DFT results

[r2SCAN+rVV10] bare (0001) surface of β-Si3N4, band of the C-H stretch of CH3 bonded to N (the 2nd highest in wavenumber of 3 such; one mode per cell) at the reacting site after the step Hf(NEtMe)4 → Hf(NEtMe)3* + NEtMe*, in-plane cell area of 1.5 nm² (remark: such values missed their lab check in r2SCAN+rVV10; the product may have lower forms): band position (harmonic approximation) = 2955 cm-1, band position with Morse anharmonic correction = 2824 cm-1, vibrational wavenumber in the harmonic approximation with hydrogen exchanged for deuterium = 2172 cm-1
[RPBE at r2SCAN's lattice] 4H-silicon carbide, pair made of the carbon self-interstitial and oxygen at an interstitial site, 4H polytype, charge +2, Cs symmetry, local vibrational mode: the highest of 6 found about its light atoms, mainly a stretch of C-C (remark: further local modes may be missing): harmonic wavenumber ν̃ = 1494 cm-1
[r2SCAN+rVV10] α-cristobalite SiO2(101) with 4.9 single silanols per nm², band of the O-H stretch of weakly hydrogen-bonded OH bonded to Hf and Si (one mode per cell) at the reacting site after the step Hf-O-H* + HfCl4 → Hf-O-HfCl3* + HCl (earlier: HfCl4 binds at O-H and loses Cl as HCl, then H2O replaces the grafted group's Cl with OH, releasing HCl (three times)), 1.6 nm² cell (remark: such values missed their lab check in r2SCAN+rVV10; the product may have lower forms): band position (harmonic approximation) = 3543 cm-1, vibrational wavenumber in the harmonic approximation with hydrogen exchanged for deuterium = 2580 cm-1
[HSE06 at r2SCAN's lattice] silicon (Si), pair made of substitutional carbon and substitutional gallium, charge -1, C3v symmetry, local vibrational mode: the 2nd highest of 2: harmonic vibrational frequency (64-site supercell, single k-point) = 558 cm-1